* tetragonal CoAg3Zn4(110) (P4/mmm), 4.0 Å slab: PBEsol+DMFT calculated band gap 0.00 eV
* tetragonal CaZrIr2Al(100) (I-4m2), 6.3 Å slab: DFT (LDA) work function 3.43 eV
* ilmenite CdSnO3 (R-3), Si substituting for O, 1 in 24: DFT-r2SCAN substitution energy 5.96 eV
* rhombohedral YCd2SbO6 (R3), neutral Sb-site vacancy, supercell of 40 atoms: DD-r2SCANH (remark: doubtful) calculated widest gap near the Fermi level 2.024 eV
* rhombohedral Hf4VC5 (R-3m), neutral vanadium antisite on the Hf site (site 2 of 2), supercell of 30 atoms: DFT-PBEsol density of states within about 0.4 eV of the Fermi level 0.294 states/eV per atom
* orthorhombic MnCo3Ga2(010) (Cmmm), 11.9 Å slab: DFT-r2SCAN density of states within about 0.2 eV of the Fermi level 0.526 states/eV per atom, spin polarisation near the Fermi level -1.44 %, largest spin moment on one atom 3.257 μB
* cubic NbW2Mo(110) (F-43m), 9.0 Å slab: HSE12 (remark: doubtful) density of states within about 0.2 eV of the Fermi level 0.469 states/eV per atom
* Y2Fe3Si (P63/mmc): DFT-PBEsol (remark: without LO-TO splitting) highest zone-center phonon frequency 295 cm⁻¹
* RbTiSe2, (001) slab, thickness ≈ 8 Å, indices referred to the ordered cell: HISS net magnetic moment 0.25 μB per atom
* Pd5Au4Ag2 (P-1), (010) surface, 9.6 Å film: DFT-PBEsol work function 5.11 eV
* tetragonal Pd9Au2Zn (P4/mmm), neutral Pd antisite on the Au site, 24-atom cell, chemical potentials of the pure elements: DFT-PBEsol (remark: doubtful) formation energy 0.19 eV
* orthorhombic Ti2MoC3 (Pnma): DFT-r2SCAN lattice constant a 6.126 Å, lattice constant b 4.331 Å, lattice constant c 9.180 Å, density 6.210 g/cm³, mean distance to the nearest neighbour 2.123 Å, shortest distance between two atoms 2.082 Å
* YRh2Sn (I4/mmm), Al substituting for Sn, 1 in 8: AM05 (remark: doubtful: it includes the strain energy of another functional's geometry) substitution energy -0.21 eV
* tetragonal CaCu9Cd2(100) (P4/mbm), 8.3 Å slab: DFT-HSE06 calculated band gap 0.00 eV
* AlAs(110), 10.0 Å slab: SCAN ionization potential 5.59 eV [measured: AlAs (F-43m): ionisation energy = 6 eV]
* hexagonal Ti4InC2P (P-6m2): PET-OMat-S (machine-learned potential) volume 13.9 Å³ per atom
* orthorhombic Mo5RuPtAl (Pmm2), Ag substituting for Pt, on 1 of 4 sublattice sites: DFT (LDA) density of states within about 0.4 eV of the Fermi level 0.630 states/eV per atom
* rhombohedral GeSbTe3 (R3m), 2D sheet, 1 ML: DFT-HSE06 (remark: doubtful) density of states within about 0.2 eV of the Fermi level 0.358 states/eV per atom
* hexagonal SrAuSi (P6_3/mmc), neutral Si-site vacancy, 24-atom cell, chemical potentials of the pure elements: DFT-r2SCAN formation energy 1.09 eV
* Al5P3As2 (Cm), (010) surface, 3.9 Å film: mBEEF electron affinity 3.74 eV
* tetragonal LaCoGeN(100) (P4/nmm), 9.6 Å slab: DFT-HSE06 density of states within about 0.2 eV of the Fermi level 0.315 states/eV per atom
* cubic WAl12 (Im-3), Be substituting for Al, with 8.33% beryllium: DFT-r2SCAN density of states within about 0.4 eV of the Fermi level 0.392 states/eV per atom
* trigonal TaWSSe3 (P-3m1), neutral S-site vacancy, 36-atom cell, chemical potentials of the pure elements: rVV10 formation energy 3.74 eV
* Ni3ZnC (Pm-3m), B substituting for C, 1 in 8: DFT (LDA) density of states within about 0.4 eV of the Fermi level 0.692 states/eV per atom